DFT results

At the HSE06-D3(BJ)//r2SCAN+rVV10 with a ωB97M-V cluster correction level, the reaction O-Zr(NMe2)3* + N2H4 → O-Zr(NMe2)2(NHNH2)* + HNMe2 (co-reactant's ligand exchange; following O-H* + Zr(NMe2)4 → O-Zr(NMe2)3* + HNMe2; the grafted Zr is bonded to one O and one OH of the surface) on α-cristobalite SiO2(101) with a single-silanol density of 4.9 nm⁻² (computational cell spanning 1.63 nm^2) (remark: r2SCAN+rVV10 missed its lab check on barriers; a barrierless path may exist; the starting surface has a lower form) shows an Ea (from the adsorbed state) of 0.90 eV and an ETS relative to the separated reactants of -0.01 eV.

According to rev-vdW-DF2//r2SCAN+rVV10, the reaction H2O → OH* + H* (dissociative adsorption) on uncovered rutile TiO2(110) (1.15 nm² simulation cell) (remark: r2SCAN+rVV10 missed its lab check on barriers; sensitive to the slab's thickness) has an activation barrier from the adsorbed state of 0.20 eV, a transition state energy with respect to the isolated reactants of -0.77 eV and a reverse barrier height Eb,rev of 0.28 eV.

At the RPBE//r2SCAN+rVV10 level, the reaction N-H* + N-AlMe(OiPr)* → (N)2Al(OiPr)* + CH4 (later ligand exchange; following N-H* + AlMe2(OiPr) → N-AlMe(OiPr)* + CH4; the grafted Al is bonded to one N and two NH2 of the surface) on NH2/NH-terminated β-Si3N4(0001) (6.0 and 6.0 nm⁻², respectively) (computational cell spanning 1.50 nm^2) (remark: r2SCAN+rVV10 missed its lab check on barriers; a higher saddle may lie on the way; other bonds change too) shows an energy barrier of 0.79 eV and a reverse barrier from the adsorbed products of 1.60 eV.

At the r2SCAN+rVV10 level, the ligand transfer F* + Zn(C2H5)2 → C2H5* + ZnF(C2H5), which hands C2H5 to a top Al atom (originally bonded to 5 F) on 5-coordinate surface site on α-AlF3(01-12) (in-plane supercell area: 1.92 nm2) (remark: this method missed its lab check on barriers; a lower path may exist) shows an intrinsic activation energy (relative to the adsorbed reactant) of 0.67 eV, a TS energy relative to separated reactants of -0.76 eV and a reverse barrier from the adsorbed products of 0.04 eV.

At the r2SCAN+rVV10 level, the etch step CH3Cl(g) → CH3 (on 1 Au) + Cl (on 3 Au) (CH3Cl breaking its C-Cl bond) on clean Au(111) slab (in-plane supercell area: 1.16 nm2) (remark: not checked against measurements) shows an intrinsic activation energy (relative to the adsorbed reactant) of 1.58 eV, a TS energy relative to separated reactants of 1.16 eV, a transition-state energy relative to the final state, ETS − EFS of 1.59 eV and a largest cumulative energy rise between any state and a later one on the reaction pathway of 1.58 eV.

At the RPBE//r2SCAN+rVV10 level, the reaction O-H* + GaI3 → O-GaI2* + HI (first ligand exchange) on hydroxylated β-Ga2O3(010) with 5.8 terminal and 5.8 bridging OH/nm² (1.37 nm² simulation cell) (remark: r2SCAN+rVV10 missed its lab check on barriers; a lower path may exist) shows an activation barrier from the adsorbed state of 1.58 eV, a transition state energy with respect to the isolated reactants of 1.92 eV, a reverse barrier from the adsorbed products of 1.23 eV and an overall kinetic barrier for reaction and desorption (largest cumulative climb between any state and a later one) of 1.92 eV.

At the ωB97M-V//r2SCAN+rVV10 level, the reaction GeH4(g) → GeH3* + H* (dissociative adsorption; GeH3 goes to the Ga atom and H to the As atom) at two bonded surface atoms (bare Ga and bare As) on clean GaAs(110) surface (1.35 nm² simulation cell) (remark: r2SCAN+rVV10 missed its lab check on barriers) shows an activation barrier from the adsorbed state of 1.47 eV, a transition state energy with respect to the isolated reactants of 1.08 eV, a reverse barrier height Eb,rev of 1.18 eV and a max(Ej − Ei) over all states i and later states j of the reaction path of 1.47 eV.

At the r2SCAN+rVV10 level, the reaction Ga(CH3)3(g) → Ga(CH3)2* + CH3* (dissociative adsorption; Ga(CH3)2 goes to the Ge rest atom and CH3 to the Ge adatom) at an adatom and the nearest rest atom (bare Ge and bare Ge) on clean Ge(111)-2×2 adatom surface (1.66 nm² simulation cell) (remark: this method missed its lab check on barriers) shows an activation barrier from the adsorbed state of 0.34 eV, a transition state energy with respect to the isolated reactants of -0.51 eV, a reverse barrier height Eb,rev of 0.95 eV and a max(Ej − Ei) over all states i and later states j of the reaction path of 0.34 eV.

According to HSE06-D3(BJ)//r2SCAN+rVV10, the etch step (*Ge)2SiCl2 + Cl2(g) → (*Ge)SiCl3 + *GeCl (Cl2 breaking the Si-Ge back bond; once the site has reacted with 1 Cl2) on Si0.5Ge0.5(100)-(2×1), with one Cl on each dimer atom (at the Si that starts bonded to Cl at 2.03, Cl at 2.09, Ge at 2.37 and Ge at 2.43 Å, whose 2.43 Å bond breaks, 1.22 nm² cell) (remark: r2SCAN+rVV10 missed its lab check on barriers; a lower path may exist; includes the strain of a crowded layer; one random arrangement of the alloy) has an energy barrier from the adsorbed reactants to the transition state of 0.62 eV, a barrier height relative to the separated reactants of 0.38 eV, a back-reaction barrier of 2.53 eV and an overall forward barrier (maximum energy rise between any two states in reaction order) of 0.62 eV.

According to HSE06-D3(BJ)//r2SCAN+rVV10, the reaction SiH2Cl2(g) + H* → SiH2Cl* + HCl(g) (exchange with a surface group; the molecule's Cl atom bonds to the surface group's H atom, and the rest of the molecule stays on the surface) at a surface Ga atom on H-terminated GaN(0001) (three out of four top-layer atoms carry H, 1.05 nm² simulation cell) (remark: not checked against measurements) has a reaction barrier starting from an intermediate, E_act of 1.06 eV, a transition state energy with respect to the isolated reactants of 0.01 eV, a reverse barrier from an intermediate of 0.65 eV and an overall kinetic barrier for reaction and desorption (largest cumulative climb between any state and a later one) of 1.55 eV.

At the HSE06-D3(BJ)//r2SCAN+rVV10 level, the reaction O-Ga(NMe2)2* + H2O → O-Ga(NMe2)(OH)* + HNMe2 (co-reactant's ligand exchange; following O-H* + Ga(NMe2)3 → O-Ga(NMe2)2* + HNMe2; the grafted Ga is bonded to one O and one OH of the surface) on wurtzite ZnO(0001) with a bridging hydroxyl coverage of 5.6 OH/nm² (1.08 nm² simulation cell) (remark: r2SCAN+rVV10 missed its lab check on barriers; a higher saddle may lie on the way; a lower path may exist; the barrier may be largely the molecule's release from another site; the polar slab has an unscreened field) shows an activation barrier from the adsorbed state of 1.32 eV, a transition state energy with respect to the isolated reactants of 0.03 eV and a reverse barrier from the adsorbed products of 0.59 eV.

At the r2SCAN+rVV10 level, the reaction Mg-O + HF → Mg-F + H-O of one molecule with one Mg-O bond in MgAl2O4 (amorphous) (for one 2.01 Å bond chosen for a low-energy transition state, attacked Mg bonded to 5 O, leaving O bonded to 2 Al and 1 Mg at 98° and 151° to that bond) (remark: barely checked against measurements; a learned potential made the glass; other bonds change too; probably about 0.2 eV too low, to judge by coupled cluster on molecules; the search is unsure in glasses with a metal; includes the molecule's move from another atom, where it may react more easily; the attacked bond doesn't fully break) shows an E_act with respect to the molecule's most favorable state next to the bond of 0.12 eV.

At the r2SCAN+rVV10 level, the reaction O-H* + SnCl4 → O-SnCl3* + HCl (first ligand exchange) on hydroxylated α-Al2O3(0001) surface bearing 15.3 bridging OH per nm² (computational cell spanning 1.37 nm^2) (remark: this method missed its lab check on barriers) shows an Ea (from the adsorbed state) of 0.70 eV, an ETS relative to the separated reactants of -0.72 eV, a reverse barrier from the adsorbed products of 0.34 eV and an overall kinetic barrier (largest E_later − E_earlier over all pairs of states, counting desorption) of 0.81 eV.

According to HSE06-D3(BJ)//r2SCAN+rVV10, the etch step F2(g) → F (on a further Si) + F (on the site's neighbour Si), with the surface's Si-Si parted (the first reaction of F2 near the Si-Si chain bond of (*Si)(*SiF)2SiF) on Si(110) with a monolayer of F (one on each outermost Si atom) (lateral cell size: 1.25 nm²) (remark: r2SCAN+rVV10 missed its lab check on barriers; a lower path may exist; another bond may react more easily) has an energy barrier from the adsorbed reactants to the transition state of 0.31 eV, a barrier height relative to the separated reactants of 0.27 eV, a back-reaction barrier of 6.92 eV and an overall forward barrier (maximum energy rise between any two states in reaction order) of 0.31 eV.

At the rev-vdW-DF2//r2SCAN+rVV10 level, the reaction O-InMe2* + H2O → O-InMe(OH)* + CH4 (co-reactant's ligand exchange; following O-H* + InMe3 → O-InMe2* + CH4; the grafted In is bonded to one O and one OH of the surface) on hydroxylated monoclinic HfO2(-111), with 2.3 terminal OH and 2.3 bridging OH per nm² (1.31 nm² cell) (remark: r2SCAN+rVV10 missed its lab check on barriers; a higher saddle may lie on the way; a lower path may exist; the barrier may be largely the molecule's release from another site) shows an Ea (from the adsorbed state) of 1.18 eV, an ETS relative to the separated reactants of -0.08 eV and a reverse barrier from the adsorbed products of 1.68 eV.

At the r2SCAN+rVV10 level, the etch step *TaO + *Cl → TaOCl(g) (the Ta is an adatom, and takes Cl from the terrace) on Ta(110) with 4.9×10¹⁴ Cl/cm² on its terrace (in-plane supercell area: 1.23 nm2) (remark: not checked against measurements; a higher saddle may lie on the way; other bonds change too) shows a reaction barrier of 0.38 eV and a reverse barrier from the adsorbed products of 0.34 eV.

At the r2SCAN+rVV10 level, the reaction P=O + H2 → P(H)-OH of one molecule with one P=O bond in P2O5-SiO2 glass with an atomic ratio Si:P of 8:1 (model composition Si32P4O74) (bond with the minimum transition-state energy among those sampled) (remark: barely checked against measurements; the glass is a bond-switching model; probably about 0.2 eV too low, to judge by coupled cluster on molecules) shows an E_act with respect to the molecule's most favorable state next to the bond of 1.66 eV.

At the PBE0-D3(BJ) on r2SCAN+rVV10 geometries level, the reaction Si-CH3 + HBr → Si-Br + CH4 of one molecule with one Si-CH3 bond in hydrogenated amorphous silicon carbide (a-SiC:H, 42 at.% H, Si40C44H60 cell) (bond with the minimum transition-state energy among those sampled) (remark: barely checked against measurements; the glass is a bond-switching model; probably about 0.2 eV too low, to judge by coupled cluster on molecules; a higher saddle may lie on the way) shows an E_act with respect to the molecule's most favorable state next to the bond of 0.74 eV.

According to rev-vdW-DF2//r2SCAN+rVV10, the reaction Ga(CH3)2* → GaCH3* + CH3* (decomposition of an adsorbed fragment; the group's CH3 moves to a surface Al atom that is three or more bonds from its site, and its Ga atom bonds to a surface N atom that is two bonds from its site) at two bonded surface atoms (Al-H and N-Ga(CH3)2) on AlN (10-10) surface, otherwise clean (1.23 nm² simulation cell) (remark: r2SCAN+rVV10 missed its lab check on barriers) has an energy barrier of 0.21 eV and a reverse barrier height Eb,rev of 0.22 eV.

According to ωB97M-V//r2SCAN+rVV10, the reaction AsH3(g) → AsH2* + H* (dissociative adsorption; AsH2 goes to the In atom and H to the P atom) at two bonded surface atoms (bare In and bare P) on adsorbate-free InP(111)A in its (2×2) phase (1.80 nm² simulation cell) (remark: r2SCAN+rVV10 missed its lab check on barriers) has an activation barrier from the adsorbed state of 1.19 eV, a transition state energy with respect to the isolated reactants of 0.80 eV and a reverse barrier height Eb,rev of 1.66 eV.

According to HSE06-D3(BJ)//r2SCAN+rVV10, the reaction C3H8(g) → CH(CH3)2* + H* (dissociative adsorption; CH(CH3)2 goes to the In atom and H to the N atom) at two top atoms that face each other across a trough (bare In and bare N) on clean InN(10-10) surface (1.61 nm² simulation cell) (remark: r2SCAN+rVV10 missed its lab check on barriers) has an activation barrier from the adsorbed state of 0.84 eV, a transition state energy with respect to the isolated reactants of 0.30 eV, a reverse barrier height Eb,rev of 1.63 eV and a max(Ej − Ei) over all states i and later states j of the reaction path of 0.84 eV.

At the HSE06-D3(BJ)//r2SCAN+rVV10 level, the reaction Mg(C5H5)2(g) → MgC5H5* + C5H5* (dissociative adsorption; MgC5H5 goes to the Ga atom and C5H5 to the P atom) at two top atoms that face each other across a trough (bare Ga and bare P) on clean GaP(110) surface (1.25 nm² simulation cell) (remark: r2SCAN+rVV10 missed its lab check on barriers; the saddle covers only part of the step) shows an activation barrier from the adsorbed state of 0.94 eV, a transition state energy with respect to the isolated reactants of -0.39 eV, a reverse barrier (from the adsorbed state) of 0.35 eV and a max(Ej − Ei) over all states i and later states j of the reaction path of 0.94 eV.

At the ωB97M-V//r2SCAN+rVV10 level, the ligand transfer F* + Al(CH3)3 → CH3* + AlF(CH3)2, which hands CH3 to a top Mg atom (originally bonded to 5 F; already with 1 CH3 in place of as many F) on MgF2(110) (1.58 nm² cell) (remark: r2SCAN+rVV10 missed its lab check on barriers; no saddle was found; the barrier may be largely the molecule's release from another site; the product has a lower form) shows an intrinsic activation energy (relative to the adsorbed reactant) of 3.39 eV.

At the RPBE//r2SCAN+rVV10 level, the ligand transfer F* + AlCl(CH3)2 → Cl* + AlF(CH3)2, which hands Cl to a top Zr atom (originally bonded to 6 F) on amorphous ZrF4 (1.39 nm² cell) (remark: r2SCAN+rVV10 missed its lab check on barriers; a higher saddle may lie on the way; a lower path may exist; one site of one small amorphous model) shows an intrinsic activation energy (relative to the adsorbed reactant) of 0.21 eV, a TS energy relative to separated reactants of 0.03 eV and a reverse barrier from the adsorbed products of 0.24 eV.

According to rev-vdW-DF2//r2SCAN+rVV10, the ligand transfer F* + Zn(CH3)2 → CH3* + ZnF(CH3), which hands CH3 to a top In atom (originally bonded to 3 O and 3 F) on bixbyite-structure In2O3(111) fluorinated to 3.4 F per nm² (in-plane supercell area: 1.78 nm2) (remark: r2SCAN+rVV10 missed its lab check on barriers; a higher saddle may lie on the way; the barrier may be largely the molecule's release from another site; the reagent may bind far more strongly at the surface's O) has an intrinsic activation energy (relative to the adsorbed reactant) of 1.01 eV and an overall barrier height with desorption, max(Ej − Ei) for state j after state i of 1.32 eV.

At the RPBE//r2SCAN+rVV10 level, the ligand transfer F* + SiBr4 → Br* + SiFBr3, which hands Br to a top In atom (originally bonded to 6 F) on InF3 (01-12) surface (in-plane supercell area: 1.17 nm2) (remark: r2SCAN+rVV10 missed its lab check on barriers) shows an intrinsic activation energy (relative to the adsorbed reactant) of 0.58 eV, a TS energy relative to separated reactants of 0.94 eV and a reverse barrier from the adsorbed products of 1.16 eV.

According to RPBE//r2SCAN+rVV10, the reaction O-Ti(OiPr)3* + H2O → O-Ti(OH)(OiPr)2* + iPrOH (co-reactant's ligand exchange; following O-H* + Ti(OiPr)4 → O-Ti(OiPr)3* + iPrOH; the grafted Ti is bonded to two O of the surface) on hydroxylated monoclinic ZrO2 (-111) with a bridging OH density of 4.5 nm⁻² (computational cell spanning 1.33 nm^2) (remark: r2SCAN+rVV10 missed its lab check on barriers) has an Ea (from the adsorbed state) of 1.14 eV, an ETS relative to the separated reactants of 0.94 eV, a reverse barrier from the adsorbed products of 0.08 eV and an overall kinetic barrier (largest E_later − E_earlier over all pairs of states, counting desorption) of 1.14 eV.

According to ωB97M-V//r2SCAN+rVV10, the reaction H(g) + SiH2Cl* → SiH2* + HCl(g) (abstraction by a radical) at a surface C atom on diamond(001)-2×1, otherwise covered with H (H bonded to a neighbouring C, A = 1.01 nm² per cell) (remark: r2SCAN+rVV10 missed its lab check on barriers) has an activation barrier from the adsorbed state of 0.82 eV, a transition state energy with respect to the isolated reactants of 0.86 eV, a reverse barrier from the adsorbed products of 0.61 eV and an overall kinetic barrier for reaction and desorption (largest cumulative climb between any state and a later one) of 0.86 eV.

According to rev-vdW-DF2//r2SCAN+rVV10, the reaction Ti(NMe2)4 → Ti(NMe2)3* + NMe2* (dissociative adsorption) on bare Ni(111) (0.83 nm² cell) (remark: r2SCAN+rVV10 missed its lab check on barriers; crowded by its periodic images) has an activation barrier from the adsorbed state of 0.49 eV, a transition state energy with respect to the isolated reactants of -1.46 eV, a reverse barrier height Eb,rev of 0.44 eV and a max(Ej − Ei) over all states i and later states j of the reaction path of 0.49 eV.

At the r2SCAN+rVV10 level, the etch step *RuF2 + *F → RuF3(g) (the Ru is an adatom, and takes F from the terrace) on Ru(10-10) with 4.4 F per nm² on its terrace (0.92 nm² cell) (remark: not checked against measurements; its electronic state is in doubt; r2SCAN+rVV10's magnetism here may be an artefact) shows a reaction barrier of 0.10 eV and a reverse barrier from the adsorbed products of 0.08 eV.

According to RPBE//r2SCAN+rVV10, the reaction Si2H6(g) → SiH3* + SiH3* (dissociative adsorption; SiH3 goes to the In atom and SiH3 to the Sb atom) at two bonded surface atoms (bare In and bare Sb) on clean InSb(110) (1.80 nm² cell) (remark: r2SCAN+rVV10 missed its lab check on barriers) has an activation barrier from the adsorbed state of 1.47 eV, a transition state energy with respect to the isolated reactants of 1.68 eV, a reverse barrier height Eb,rev of 1.60 eV and a max(Ej − Ei) over all states i and later states j of the reaction path of 1.68 eV.